First-principles data

Formula & Symmetry & Theory & Remark & Mixing energy relative to H$_{2}$ZnO$_{2}$ and H$_{2}$MgO$_{2}$ in the P$\bar{3}$m1 structure [meV/atom] \\
\hline
H4MgZnO4 & C2/m & r2SCAN & doubtful: it includes the strain energy of another functional's geometry & -1.183 \\